ordered WS<sub>1.2</sub>Se<sub>0.8</sub> (Cm), freestanding sheet, layer count 2; PBE+D3(BJ); cleavage energy E<sub>cl</sub>: 0.6 J/m2
YPtBi (110) surface (F-43m), 9.5-Å-thick slab; DFT (r2SCAN); avg. NN distance r<sub>NN</sub>: 2.803 Å; slab thickness between the outermost nuclei: 7.521 Å; min. internuclear distance: 2.695 Å